{"compound": "SO2 adsorbate on a bare m-ZrO2(-111) slab", "system": "molecularly adsorbed at 0.75 per nm²", "method": "r²SCAN+rVV10", "deformation energy of the surface [eV]": 1.92, "adsorbate distortion energy [eV]": 0.53, "adsorbate-surface interaction energy E_int at the adsorbed geometry [eV]": -4.83, "nonlocal dispersion contribution to the adsorption energy [eV]": -0.30, "ΔZPE of adsorption [eV]": 0.08, "highest harmonic vibrational frequency of the adsorbate [cm-1]": 983}
{"compound": "MeOH adsorbed on α-cristobalite SiO2(101) with 2.4 OSiMe3 and 2.4 OH per nm²", "system": "coverage 0.61 per nm², intact", "method": "r²SCAN+rVV10", "remark": "one of several forms of this termination", "deformation energy of the surface [eV]": 0.13, "adsorbate distortion energy [eV]": 0.01, "adsorbate-surface interaction energy E_int at the adsorbed geometry [eV]": -0.91, "nonlocal dispersion contribution to the adsorption energy [eV]": -0.22, "ΔZPE of adsorption [eV]": 0.07, "highest harmonic vibrational frequency of the adsorbate [cm-1]": 3690}
{"compound": "W(CO)6/(2×2)-O/Ru(0001) with a quarter monolayer of hcp-site O", "system": "molecularly adsorbed at 0.99 per nm²", "method": "r²SCAN+rVV10", "remark": "at best metastable, as a reacted form is lower in r2SCAN+rVV10", "deformation energy of the surface [eV]": 0.97, "adsorbate distortion energy [eV]": 2.86, "adsorbate-surface interaction energy E_int at the adsorbed geometry [eV]": -6.84, "nonlocal dispersion contribution to the adsorption energy [eV]": -1.16}
{"compound": "HI adsorbed on hydroxylated monoclinic HfO2(-111), with 2.3 terminal OH and 2.3 bridging OH per nm²", "system": "coverage 0.76 per nm², intact", "method": "r²SCAN+rVV10", "remark": "at best metastable, as a reacted form is lower in r2SCAN+rVV10", "deformation energy of the surface [eV]": 0.06, "adsorbate distortion energy [eV]": 0.00, "adsorbate-surface interaction energy E_int at the adsorbed geometry [eV]": -0.62, "nonlocal dispersion contribution to the adsorption energy [eV]": -0.22, "ΔZPE of adsorption [eV]": 0.05, "highest harmonic vibrational frequency of the adsorbate [cm-1]": 2224}
{"compound": "HCHO adsorbed on the clean anatase TiO2(101) surface", "system": "molecularly adsorbed at 0.86 per nm²", "method": "r²SCAN+rVV10", "deformation energy of the surface [eV]": 1.40, "adsorbate distortion energy [eV]": 1.74, "adsorbate-surface interaction energy E_int at the adsorbed geometry [eV]": -4.22, "nonlocal dispersion contribution to the adsorption energy [eV]": -0.18, "ΔZPE of adsorption [eV]": 0.16, "highest harmonic vibrational frequency of the adsorbate [cm-1]": 3015}
{"compound": "HfBr4 adsorbed on bare monoclinic WO3(001)", "system": "coverage 0.92 per nm², intact", "method": "r²SCAN+rVV10", "deformation energy of the surface [eV]": 0.52, "adsorbate distortion energy [eV]": 0.64, "adsorbate-surface interaction energy E_int at the adsorbed geometry [eV]": -2.82, "nonlocal dispersion contribution to the adsorption energy [eV]": -0.61, "ΔZPE of adsorption [eV]": 0.02, "highest harmonic vibrational frequency of the adsorbate [cm-1]": 266}
{"compound": "SiH2I2 adsorbed on hydroxylated α-Al2O3(0001), with 15.3 bridging OH per nm²", "system": "coverage 0.73 per nm², intact", "method": "r²SCAN+rVV10", "deformation energy of the surface [eV]": 1.13, "adsorbate distortion energy [eV]": 2.40, "adsorbate-surface interaction energy E_int at the adsorbed geometry [eV]": -4.28, "nonlocal dispersion contribution to the adsorption energy [eV]": -0.42, "ΔZPE of adsorption [eV]": 0.06, "highest harmonic vibrational frequency of the adsorbate [cm-1]": 2281}
{"compound": "NF3 adsorbed on bare Si0.5Ge0.5(100), with buckled dimers (p(2×2))", "system": "coverage 0.82 per nm², intact", "method": "r²SCAN+rVV10", "remark": "one random arrangement of the alloy; at best metastable, as a reacted form is lower in r2SCAN+rVV10", "deformation energy of the surface [eV]": 0.04, "adsorbate distortion energy [eV]": 0.02, "adsorbate-surface interaction energy E_int at the adsorbed geometry [eV]": -0.35, "nonlocal dispersion contribution to the adsorption energy [eV]": -0.18, "ΔZPE of adsorption [eV]": 0.03, "highest harmonic vibrational frequency of the adsorbate [cm-1]": 978}
{"compound": "AlCl3 adsorbed on Cu(100), with half a layer of Cl in fourfold hollows (c(2×2))", "system": "molecularly adsorbed at 0.99 per nm²", "method": "r²SCAN+rVV10", "deformation energy of the surface [eV]": 0.06, "adsorbate distortion energy [eV]": 0.20, "adsorbate-surface interaction energy E_int at the adsorbed geometry [eV]": -0.96, "nonlocal dispersion contribution to the adsorption energy [eV]": -0.32, "ΔZPE of adsorption [eV]": 0.02, "highest harmonic vibrational frequency of the adsorbate [cm-1]": 581}
{"compound": "Sn(NMe2)4 adsorbed on Si(110), with one H on each top Si atom", "system": "molecularly adsorbed at 0.80 per nm²", "method": "r²SCAN+rVV10", "deformation energy of the surface [eV]": 0.01, "adsorbate distortion energy [eV]": 0.15, "adsorbate-surface interaction energy E_int at the adsorbed geometry [eV]": -0.70, "nonlocal dispersion contribution to the adsorption energy [eV]": -0.51}
{"compound": "SiMe3(NMe2) adsorbed on bare CoSi2(111), ending in a Si-Co-Si trilayer", "system": "coverage 0.91 per nm², intact", "method": "r²SCAN+rVV10", "deformation energy of the surface [eV]": 0.14, "adsorbate distortion energy [eV]": 0.43, "adsorbate-surface interaction energy E_int at the adsorbed geometry [eV]": -1.68, "nonlocal dispersion contribution to the adsorption energy [eV]": -0.58}
{"compound": "NH3 on an isolated monolayer of WSe2", "system": "molecularly adsorbed at 0.66 per nm²", "method": "r²SCAN+rVV10", "deformation energy of the surface [eV]": 0.00, "adsorbate distortion energy [eV]": 0.00, "adsorbate-surface interaction energy E_int at the adsorbed geometry [eV]": -0.16, "nonlocal dispersion contribution to the adsorption energy [eV]": -0.10, "ΔZPE of adsorption [eV]": 0.02, "highest harmonic vibrational frequency of the adsorbate [cm-1]": 3586}
{"compound": "dicobalt hexacarbonyl tert-butylacetylene adsorbed on Mo(110), with half a layer of O in threefold hollows (2×1)", "system": "molecularly adsorbed at 0.55 per nm²", "method": "r²SCAN+rVV10", "remark": "at best metastable, as a reacted form is lower in r2SCAN+rVV10", "deformation energy of the surface [eV]": 0.96, "adsorbate distortion energy [eV]": 3.57, "adsorbate-surface interaction energy E_int at the adsorbed geometry [eV]": -6.22, "nonlocal dispersion contribution to the adsorption energy [eV]": -1.16}
{"compound": "BF3 on clean Ni(111)", "system": "molecularly adsorbed at 1.20 per nm²", "method": "r²SCAN+rVV10", "deformation energy of the surface [eV]": 0.00, "adsorbate distortion energy [eV]": 0.01, "adsorbate-surface interaction energy E_int at the adsorbed geometry [eV]": -0.32, "nonlocal dispersion contribution to the adsorption energy [eV]": -0.19, "ΔZPE of adsorption [eV]": 0.00, "highest harmonic vibrational frequency of the adsorbate [cm-1]": 1421}
{"compound": "ZrCp(NMe2)3 adsorbed on θ-TaN(0001), with a full layer of NH in the places of the next N", "system": "molecularly adsorbed at 1.12 per nm²", "method": "r²SCAN+rVV10", "remark": "an idealized termination", "deformation energy of the surface [eV]": 0.03, "adsorbate distortion energy [eV]": 0.08, "adsorbate-surface interaction energy E_int at the adsorbed geometry [eV]": -1.02, "nonlocal dispersion contribution to the adsorption energy [eV]": -0.84}
{"compound": "trifluoroacetylacetone (enol) adsorbed on β-Si3N4(0001) with 6.0 NH2 and 6.0 NH per nm²", "system": "molecularly adsorbed at 0.67 per nm²", "method": "r²SCAN+rVV10", "remark": "at best metastable, as a reacted form is lower in r2SCAN+rVV10", "deformation energy of the surface [eV]": 0.02, "adsorbate distortion energy [eV]": 0.01, "adsorbate-surface interaction energy E_int at the adsorbed geometry [eV]": -0.60, "nonlocal dispersion contribution to the adsorption energy [eV]": -0.33}